Calculated properties

1. Al$_4$Ga$_2$SbPAs$_4$ (space group C222): r2SCAN (remark: doubtful: it includes the strain energy of another functional's geometry) energy relative to the composition-weighted average of GaAl$_2$PAs$_2$ and GaAl$_2$SbAs$_2$ in their I-4m2 forms 4.057 meV/atom